Hf6FeTe2 (P-62m) was studied in DFT (r2SCAN), where its T_Curie equals 132 K, its spin-wave bandwidth equals 292 meV, its stiffness constant D in the magnon dispersion E = Dq² equals 775 meV Å² and its micromagnetic exchange stiffness equals 1.1 pJ/m.